{"compound": "intermediate in the aqueous oxidation of the Si-Si bond of Si(OH)3-Si(SiH3)(GeH3)2 (a cluster model of SiGe) by HO2⁻", "system": "3 further explicit waters, etchant at 1 mol/L, multistep oxidation; at this point: adduct", "method": "ωB97M-V/SMD//B3LYP-D4", "Si-Si Wiberg bond order (bond to the leaving group)": 0.77, "intrinsic atomic orbital charge on the central Si [e]": 1.58, "intrinsic atomic orbital charge on the leaving Si [e]": -0.19}
{"compound": "second transition state in the aqueous oxidation of the Si-Si bond of SiHF-Si on an edge of a ten-atom cage cut from silicon and capped with H, as on a (100) face (a cluster model of silicon) by peracetic acid with HF", "system": "3 further explicit waters, etchant at 1 mol/L, its parts already together, multistep oxidation; at this point: Si-O forms, Si-Si breaks, O-O breaks and H transfer", "method": "ωB97M-V/SMD//B3LYP-D4", "Si-Si Wiberg bond order (bond to the leaving group)": 0.72, "intrinsic atomic orbital charge on the central Si [e]": 0.88, "intrinsic atomic orbital charge on the leaving Si [e]": 0.01}
{"compound": "transition state in the aqueous cleavage of the Si-Si bond of SiH(OSiH3)(SiH3)-SiH3 (a cluster model of silicon's native oxide) by HF with H3O⁺", "system": "3 further explicit waters, etchant at 1 mol/L, its parts already together, direct path with no adduct; at this point: Si-F forms, Si-Si breaks and 4 H transfers", "method": "ωB97M-V/SMD//B3LYP-D4", "Si-Si Wiberg bond order (bond to the leaving group)": 0.41, "intrinsic atomic orbital charge on the central Si [e]": 1.07, "intrinsic atomic orbital charge on the leaving Si [e]": -0.12, "Si-F Wiberg bond order (forming bond)": 0.47}
{"compound": "the first intermediate in the aqueous cleavage of the Si-Si bond of Si(OH)3-SiF3 (a cluster model of silicon) by HF", "system": "3 further explicit waters, etchant at 1 mol/L, associative path; at this point: adduct", "method": "ωB97M-V/SMD//B3LYP-D4", "Si-Si Wiberg bond order (bond to the leaving group)": 0.71, "intrinsic atomic orbital charge on the central Si [e]": 1.61, "intrinsic atomic orbital charge on the leaving Si [e]": 1.45, "Si-F Wiberg bond order (new bond)": 0.50}
{"compound": "first transition state in the aqueous cleavage of the Si-Si bond of Si(SiH3)2F-SiH3 (a cluster model of silicon) by water (helped by NH3)", "system": "3 further explicit waters, etchant at 1 mol/L, associative path; at this point: Si-O forms and H transfer", "method": "ωB97M-V/SMD//B3LYP-D4", "Si-Si Wiberg bond order (bond to the leaving group)": 0.96, "intrinsic atomic orbital charge on the central Si [e]": 0.56, "intrinsic atomic orbital charge on the leaving Si [e]": 0.37, "Si-O Wiberg bond order (forming bond)": 0.36}
{"compound": "first intermediate of the wet-etch step in which aqueous OH⁻ breaks the Si-Si bond of Si(SiH3)(OH)2-SiH3 (cluster model of silicon)", "system": "1 further explicit water, etchant at 1 mol/L, associative path; at this point: adduct", "method": "ωB97M-V/SMD//B3LYP-D4", "Si-Si Wiberg bond order (bond to the leaving group)": 0.84, "intrinsic atomic orbital charge on the central Si [e]": 1.24, "intrinsic atomic orbital charge on the leaving Si [e]": 0.22}
{"compound": "transition state 2 for oxidative attack of aqueous HO2⁻ on the Si-Si bond of the Si model cluster Si(SiH3)F2-SiH3", "system": "no further explicit waters, etchant at 1 mol/L, multistep oxidation; at this point: Si-O forms and Si-O breaks", "method": "ωB97M-V/SMD//B3LYP-D4", "Si-Si Wiberg bond order (bond to the leaving group)": 0.92, "intrinsic atomic orbital charge on the central Si [e]": 1.15, "intrinsic atomic orbital charge on the leaving Si [e]": 0.37}
{"compound": "second transition state in the aqueous oxidation of the Si-Si bond of SiH2-Si on an edge of a ten-atom cage cut from silicon and capped with H, as on a (100) face (a cluster model of silicon) by H2O2 with NH3", "system": "3 further explicit waters, etchant at 1 mol/L, its parts already together, multistep oxidation; at this point: Si-O forms, Si-Si breaks, O-O breaks and H transfer", "method": "ωB97M-V/SMD//B3LYP-D4", "Si-Si Wiberg bond order (bond to the leaving group)": 0.62, "intrinsic atomic orbital charge on the central Si [e]": 0.58, "intrinsic atomic orbital charge on the leaving Si [e]": -0.02}